- methylated a-SiO₂ representing SiOCH, with surface densities of 2.8 nm⁻² for Si-CH₃ and 1.4 nm⁻² for OH, RuO4 adsorbed on a full inhibitor layer of butyltrihydroxysilane (bound by Si(nBu)(OH)3 → SiC4H11O3* + H*; 2.8 per nm²), less one molecule per cell,, surface cell area 1.45 nm², p = 10 Pa: transition-state theory on optB88-vdW//r²SCAN+rVV10 (remark: not checked against measurements; one patch of a glass that a learned potential made; the slab may have a lower form; with estimated vibrations) lg θeq for molecular adsorption at 250 °C, with no reactions considered -4.2